Simulation summary

Crystal, Symmetry, Case, Theory, Change of the net moment by a vacancy [μB]
TiTaRu2, Fm-3m, neutral Ta vacancy, DFT-r2SCAN, 0.00
La₂HfSe₅, Pnma, neutral point defect V_La, DFT-r2SCAN, 0.00
ordered Mg₀.₈Cd₀.₂Se, Cmc2₁, neutral point defect V_Se, r²SCAN+rVV10, 0.00
BaCu₂GeS₄, P3₁21, neutral point defect V_Cu, DFT-r2SCAN, 0.00